polar orthorhombic (Pca21) ZrO2 with Y on 3.12% of the cation sites, Ga on 3.12% of the cation sites and compensating vacancies on 1.56% of the O sites, stress-free, one quasi-random Zr30YGaO63 cell; r2SCAN+rVV10 (remark: not checked against measurements); a-axis length 5.262 angstrom; b-axis lattice parameter 5.068 angstrom; c lattice parameter 5.095 angstrom
the transition state in the aqueous oxidation of the Si-Si bond of SiH2(SiH3)-SiH3 (a cluster model of silicon) by H2O2 with HCl, 3 further explicit waters, etchant at 1 mol/L, its parts already together, one-step oxidation; at this point: 2 Si-O bonds form, Si-Si breaks, O-O breaks and H transfer; ωB97M-V/SMD//B3LYP-D4; Si–Si(leaving group) Wiberg bond index 0.77; IAO-derived charge of the silicon center 0.24 e; IAO charge on the leaving Si 0.54 e; WBI of the forming Si–O bond 0.15
N1 Zr1 (Fm-3m, #225), Ag incorporated on the N sublattice, chemical-potential range limited by precipitation of the pure elements or by vacancies forming spontaneously, without other compounds as competing phases; r2SCAN (remark: not checked against measurements); heat of solution of bulk silver at the Zr-rich limit 4.89 eV; heat of solution of bulk silver at the N-rich limit 7.10 eV
α-cristobalite SiO2 (101) with silanol number αOH = 4.9 nm⁻² (single silanols), O atom (in C6H20Hf2N3O3; bonded to 2 Hf) of the adsorbed product of the step Hf-O-H* + Hf(NMe2)4 → Hf-O-Hf(NMe2)3* + HNMe2 (earlier: HfCl4 binds at O-H and loses Cl as HCl, then H2O replaces the grafted group's Cl with OH, releasing HCl (three times)), θ = 0.61 nm⁻²; r2SCAN on r2SCAN+rVV10 geometries (remark: the product may have lower forms); O Bader charge (ground state) -1.24 e; O Bader charge (core-hole state, incl. hole charge) -0.73 e; core-hole-induced increase in the adsorbate's Bader electron count (overestimates CT) 0.14